crystal  space group  functional  shear modulus [GPa]  Young's modulus [GPa]
HfTiMn3Si  P63mc  DFT (r2SCAN)  103  234
Cu2OF2  Fddd  r2SCAN+rVV10  16  42
Rh2Fe4O9  P-3c1  DFT (r2SCAN)  79  211
Fe2NbC2  P-3m1  DFT (r2SCAN)  114  293
CuBSeS  Cc  DFT (r2SCAN)  61  154
CoTiGe  Pnma  DFT (r2SCAN)  74  193
Ni2In-type GaPtMn  -  DFT (r2SCAN)  49  132
Li3Be2(PO4)F4  I-4  DFT (r2SCAN)  32  80